When the (11-20) face of hexagonal NbC (niobium(IV) carbide) (P63/mmc) (d_slab = 4.7 Å) is calculated with r²SCAN, the density of states within about 0.2 eV of the Fermi level is 0.412 states/eV per atom.
When a 2D sheet of 3R-niobium disulphide (2 layers thick) is calculated with r2SCAN+rVV10, the density of states within about 0.2 eV of the Fermi level is 0.906 states/eV per atom.
When the (110) surface of fcc Ir (Fm-3m) (5.5 Å film) is calculated with PBE, the density of states within about 0.2 eV of the Fermi level is 1.797 states/eV per atom.
When the (100) face of orthorhombic PdNiSi2 (Pmn21) (d_slab = 10.2 Å) is calculated with PBE, the density of states within about 0.2 eV of the Fermi level is 0.383 states/eV per atom.